DFT results

r2SCAN+rVV10 predicts that ScTe in #187 has a Sc spin moment magnitude (with SOC) of 0.46 Bohr magnetons and a net spin moment μ_S from a spin-orbit calculation of 0.85 μB per formula unit. r2SCAN+rVV10 gives In₄(P₂S₆)₃ in #14 an electron effective mass along the b axis of 0.30 m_e, an electron effective mass at 5° from the c axis of 0.36 m_e and an electron mass in a direction 5° away from the perpendicular to the b–c plane of 0.89 m_e. r2SCAN+rVV10 gives VTe₄ in #125 an elastic tensor component C11 of 120 GPa, an elastic tensor component C12 of 50.5 GPa, an elastic tensor component C13 of 11.7 GPa, an elastic tensor component C33 of 33.0 GPa, an elastic tensor component C44 of 2.2 GPa and an elastic tensor component C66 of 61.9 GPa. r2SCAN+U gives Rb₂CoAuO₄ in #38 a per-atom electron population of the occupied Rb(4p) states of 6.0, an occupied Rb 4p band centre relative to the VBM of -9.53 eV, a per-atom electron population of the occupied Co(3d) states of 7.0, an occupied Co 3d band centre relative to the VBM of -3.04 eV, a per-atom electron population of the occupied Au(5d) states of 8.8 and an occupied Au 5d band centre relative to the VBM of -3.62 eV. r2SCAN+U+rVV10 gives TlCrBrCl₂ in #123 a calculated bandgap of 0.0 eV. DFT (r2SCAN) gives Sc2Ni12P7 in P-6 a resistivity–mean free path product along the worst axis of 59.5 ×10⁻¹⁶ Ω m². r2SCAN+rVV10 gives BaCaAuTe3 in Cmcm an ε_1 at 633 nm of 4.5 and an imaginary part of the relative permittivity at 633 nm of 0.98. r2SCAN+rVV10 gives LiBaNpSe3 in Cmcm a magnetic moment on the neptunium atom of 3.73 Bohr magnetons. DFT (r2SCAN) predicts that ordered LaGe₀.₅Si₀.₅ in #38 has a closest Si–Si contact distance of 2.47 Å, a closest Ge–Ge contact distance of 2.61 Å, a nearest-neighbour La–Ge distance of 3.15 Å and a nearest-neighbour La–Si distance of 3.15 Å. DFT (r2SCAN) gives CrHf3Se6 in R-3 (remark: metallic, and in good metals electrons carry most of the heat) a Pugh ratio (K/G) of 1.36, a longitudinal sound velocity of 3.53 km/s, a speed of sound (transverse waves) of 2.15 km/s, a v_m of 2.38 km/s, a Debye temperature θ_D of 248 K and a κ_L,min of 0.54 W/mK. DFT (r2SCAN) predicts that TiPt in #62 has a R at λ = 450 nm of 53 %, a R at λ = 550 nm of 51 %, a R at λ = 633 nm of 52 % and a R at λ = 650 nm of 53 %. DFT (r2SCAN) predicts that Mg₂Rh₃Sn₂ in #160 has a nearest-neighbour Mg–Rh distance of 2.65 Å and a nearest-neighbour Rh–Sn distance of 2.66 Å. DFT (r2SCAN) predicts that Sc₃MgNi₈ in #160 has a resistivity–mean free path product along the worst axis of 15.6 ×10⁻¹⁶ Ω m². DFT (r2SCAN) gives SrMg₂Si₂ in #11 an unscreened Drude plasma frequency ħω_p of 2.30 eV, a lowest of the three principal unscreened plasma energies of 0.63 eV, a first (lowest) plasmon energy of 12.77 eV, an opaque-surface solar absorptance α_sol of 53 %, a visible light transmittance of a 10 nm film of 22 % and a width of the photon-energy range with hyperbolic dispersion of 0.31 eV. DFT (r2SCAN) predicts that Pd₃Pt₂Zn in #65 has an Im ε_inter at ħω = 3 eV of 10 and an Im ε_inter at ħω = 5 eV of 4.6. DFT (r2SCAN) predicts that ScCo4B4 in P42/nmc has a mean net atomic charge of Sc from Bader analysis of 1.70 e, a mean net atomic charge of Co from Bader analysis of -0.03 e and a mean net atomic charge of B from Bader analysis of -0.39 e.